YScCu2Si2 (space group P-3m1) by r²SCAN => NN Cu–Si separation 2.36 Å, NN Sc–Cu separation 2.82 Å, NN Y–Si separation 3.03 Å
Mn5Ru3 (space group Cmmm) by r²SCAN => NN Mn–Ru separation 2.57 Å, d_NN(Mn–Mn) 2.63 Å
As4Ca2HfSc (space group P2/m) by r²SCAN => NN Hf–As separation 2.72 Å, NN Sc–As separation 2.75 Å, NN Ca–As separation 2.94 Å
Ca2Cu2Ga (space group C2/c) by r²SCAN => NN Cu–Ga separation 2.53 Å, NN Ca–Cu separation 2.98 Å
Sn3Te4 (space group C2/m) by r2SCAN+rVV10 => NN Sn–Te separation 2.96 Å
BaMnS3 (space group Pnma) by r²SCAN => NN Mn–S separation 2.33 Å, NN Ba–S separation 3.19 Å
AsIF3 (space group Pc) by r2SCAN+rVV10 => NN As–F separation 1.73 Å, d_NN(I–I) 2.94 Å
V4CrCo (space group P4/mmm) by r²SCAN => NN V–Cr separation 2.51 Å, NN V–Co separation 2.52 Å
FeV3 (space group P4/mmm) by r²SCAN => NN V–Fe separation 2.53 Å, d_NN(V–V) 2.56 Å
Ga4PtRh (space group I41/amd) by r²SCAN => NN Rh–Ga separation 2.52 Å, NN Pt–Ga separation 2.58 Å
LiNiFeF6 (space group P42nm) by r2SCAN+U => NN Fe–F separation 1.94 Å, NN Ni–F separation 1.99 Å, NN Li–F separation 2.01 Å
BeBr5Cs3 (space group I4/mcm) by r2SCAN+rVV10 => NN Be–Br separation 2.20 Å, NN Cs–Br separation 3.55 Å
AgCuS4Sb (space group Imma) by r²SCAN => NN Cu–S separation 2.34 Å, NN Ag–S separation 2.44 Å, NN Sb–S separation 2.55 Å
Ge2RuV5 (space group P-4m2) by r²SCAN => d_NN(V–V) 2.34 Å, NN V–Ru separation 2.38 Å, NN V–Ge separation 2.62 Å
BrCuS2 (space group P21/c) by r2SCAN+rVV10 => d_NN(S–S) 1.95 Å, NN Cu–S separation 2.22 Å, NN Cu–Br separation 2.41 Å
Ce3NbO4S3 (space group Pbam) by r²SCAN => NN Nb–O separation 1.86 Å, NN Ce–O separation 2.31 Å, NN Nb–S separation 2.56 Å, NN Ce–S separation 2.94 Å
CuNaSe3U (space group Cmcm) by r²SCAN => NN Cu–Se separation 2.41 Å, NN U–Se separation 2.85 Å, NN Na–Se separation 3.12 Å
K2PaTe4U (space group P2/m) by r2SCAN+rVV10 => NN Pa–Te separation 3.14 Å, NN U–Te separation 3.16 Å, NN K–Te separation 3.46 Å
CrGd2MgO6 (space group P-1) by r2SCAN+U => NN Cr–O separation 1.88 Å, NN Mg–O separation 2.01 Å, NN Gd–O separation 2.28 Å
F4RhTl (space group C2/c) by r²SCAN => NN Rh–F separation 1.97 Å, NN Tl–F separation 2.60 Å
Al4GeS4 (space group Pa-3) by r²SCAN => NN Al–S separation 2.29 Å, NN Al–Ge separation 2.46 Å
HfZnZr6 (space group Pm-3) by r²SCAN => d_NN(Zr–Zr) 2.74 Å, NN Zr–Zn separation 3.11 Å, NN Hf–Zr separation 3.14 Å
TaWMo (space group Fmm2) by r²SCAN => NN W–Mo separation 2.70 Å, NN Ta–Mo separation 2.78 Å
Ru4Ta3V (space group Pmmm) by r²SCAN => NN Ta–Ru separation 2.62 Å, NN V–Ru separation 2.71 Å